Simulation summary

1. orthorhombic Al1 Sn7 Te8 [Fmm2], close pair: DFT (PBEsol) (remark: doubtful) interaction energy of the pair (negative for attraction) 0.093 eV
2. monoclinic Hg9 P2 S16 Zn9 [Cm], far pair: DFT-LDA (remark: doubtful: it includes the strain energy of another functional's geometry) interaction energy of the pair (negative for attraction) 0.101 eV
3. Bi2V2O7Cl [P1], close pair: PET-OMat-S+D3(BJ) (machine-learned potential) interaction energy of the pair (negative for attraction) -0.146 eV
4. monoclinic Ge7 S1 Si8 [Cm], close pair: CHGNet 0.3.0 (machine-learned potential) interaction energy of the pair (negative for attraction) -0.103 eV
5. rhombohedral In7 P2 S7 Sb7 Te12 [R3], far pair: r²SCAN+D3(BJ) (remark: doubtful: the reference from which the result counts may be unsound) interaction energy of the pair (negative for attraction) 0.625 eV
6. orthorhombic Br1 Cl7 Li2 Mn1 Na4 [Pmm2], far pair: SevenNet-l3i5 (machine-learned potential) interaction energy of the pair (negative for attraction) -0.012 eV
7. InGa7As7Se [P1], close pair: DFT (PBEsol) interaction energy of the pair (negative for attraction) 0.108 eV
8. trigonal As12 Ga9 Ge1 In2 [P3m1], middle pair: DFT (r2SCAN) interaction energy of the pair (negative for attraction) 0.051 eV
9. triclinic Ge4 Mg4 N7 S1 [P1], far pair: PET-OMAD-S (machine-learned potential) interaction energy of the pair (negative for attraction) 0.923 eV
10. triclinic Al13 As3 Ge2 P12 [P1], far pair: DFT-LDA (remark: doubtful: it includes the strain energy of another functional's geometry) interaction energy of the pair (negative for attraction) -0.031 eV
11. monoclinic Al5 Ge1 H18 [C2], far pair: rSCAN (remark: doubtful: it includes the strain energy of another functional's geometry) interaction energy of the pair (negative for attraction) -0.638 eV
12. trigonal C1 N7 Si6 [P3], far pair: DFT (PBEsol) interaction energy of the pair (negative for attraction) -0.712 eV
13. B9GeAl2Sb12 [P3m1], middle pair: DFT (r2SCAN) (remark: doubtful: it includes the strain energy of another functional's geometry) interaction energy of the pair (negative for attraction) -0.904 eV
14. Cd9TeSe8 [R3m], far pair: DFT (r2SCAN) interaction energy of the pair (negative for attraction) -0.033 eV
15. monoclinic Ag1 Cu7 N3 Pb1 [Cm], far pair: DFT (PBE) (remark: doubtful: it includes the strain energy of another functional's geometry) interaction energy of the pair (negative for attraction) -0.569 eV
16. triclinic Co1 Ge4 Ru7 Si4 [P1], close pair: DFT-LDA (remark: doubtful: it includes the strain energy of another functional's geometry) interaction energy of the pair (negative for attraction) -0.128 eV